Computed values

Calculations on an O atom (bonded to 1 Ga and 2 Zn; 3.32 Å from the defect) at an O vacancy holding one H (charge -1; as H on metal; the missing O was bonded to 1 Ga and 2 Zn; nearest metals Ga at 1.8 Å, Zn at 2.1 Å, Zn at 2.6 Å, In at 2.9 Å and Ga at 3.1 Å) in a-InGaZnO₄ at a low density of 5.53 g/cm³ with DFT-r2SCAN (remark: not checked against measurements; a learned potential made the glass; the structure isn't a minimum in HSE06; it may ionize in a larger cell; metals trap two of the electrons, and in HSE06 such forms are almost never as stable as charge +1; includes a lasting rearrangement of the glass; without the cell's charged background, about 0.2 eV higher per unit of positive charge; with the core hole its sign may differ) yield an initial-state oxygen 1s core-electron binding energy minus its mean value in the film without defects of 0.26 eV and an O 1s binding energy shift in the initial-state approximation, relative to the same atom without the defect of 0.27 eV.